r²SCAN+rVV10 run on Ta2Se3(10-1) (P2_1/m) grown on CoSi2(111) (Fm-3m) finished: work of separation per unit area = 0.65 J m-2, smallest cross-interface atomic separation = 2.42 Å, contact potential across the interface = -0.63 eV
r²SCAN+rVV10 run on SnSe(010) (Cmcm) grown on K2UO4(001) (I4/mmm) finished: work of separation per unit area = 0.41 J m-2, smallest cross-interface atomic separation = 2.97 Å, dipole potential step across the interface = 1.23 eV
r²SCAN+rVV10 run on PtAl(100) (P2_13) grown on RbI(100) (Fm-3m) (remark: this method failed a lab check: work of separation) finished: work of separation per unit area = 0.43 J m-2
r²SCAN+rVV10 run on CoSn(10-10) (P6/mmm) grown on Ir2Si(001) (Pnma) finished: work of separation per unit area = 4.42 J m-2, smallest cross-interface atomic separation = 2.47 Å, contact potential across the interface = -0.73 eV